Simulation summary

BLYP predicts that Ni3PdAg (C2/c) (remark: doubtful: it includes the strain energy of another functional's geometry) has a ΔE_mix vs. Immm Pd4Ag and Immm Ni4Ag of 30.55 meV per atom.